First-principles data

PBEsol gives MgSnAs2 (R3m) (-1.5% uniaxial strain along [0001]) (remark: doubtful) a D(E) averaged from about 0.2 eV below to about 0.2 eV above EF of 0.067 states/eV per atom.
PBE gives Al₈Mn₂Mo (No. 12) a lattice parameter a of 8.994 angstrom, a b-axis length of 3.622 angstrom, a unit-cell parameter c of 9.927 angstrom and a ∠(a, c) of the conventional cell of 102.8 °.
PBE+D3(BJ) gives RbKCl2 (P4/mmm) (+1.5% uniaxial strain along [100]) a minimum optical phonon frequency ω_min at the Γ point (imaginary modes negative) of 44.80 cm-1, a ⟨ε∞⟩ of 2.331 and a direction-averaged n(0) of 1.527.
GFN1-xTB (tight binding) predicts that Sn₃Si₅Ge₈ (No. 8) (Cm order with 54% unlike pairs) has a volume of 24.6 Å³/atom.
GFN1-xTB (tight binding) gives tetragonal PtS (+2% biaxial strain in the (001) plane) (remark: doubtful: it relaxed to a cell whose proportions differ from the given one's by over 8%; without LO-TO splitting) a highest Γ-point phonon frequency of 377 cm-1.
MACE-MPA-0 (machine-learned potential) predicts that HgCdS₂ (No. 115) (-0.75% biaxial strain in the (001) plane) has an energy relative to the unstrained structure of 0.352 meV/atom and a half-trace of the in-plane stress tensor (compression negative) of -0.282 GPa.
PBEsol gives Al₂GaInO₆ (No. 146) (-3.6% biaxial strain in the (0001) plane) (remark: doubtful) a harmonic average of the effective mass of holes over crystal directions of 1.998 m₀.
PBEsol predicts that Y3Sc4N7 (R-3m) (R-3m order with 29% unlike pairs) has a formation energy per atom of -1.92 eV atom⁻¹.